Calculations on BaCuAl (space group P4/nmm) with r²SCAN+rVV10 yield a hyperbolic bandwidth of 0.00 eV and a mean ε2 over 800–2500 nm (interband only, no Drude term) of 29.
With r²SCAN+rVV10, we obtain for UCl2F2 (space group C2/m) an effective mass of holes in the b direction of 12 m_0 and a hole eff. mass (a direction) of 19 m_0.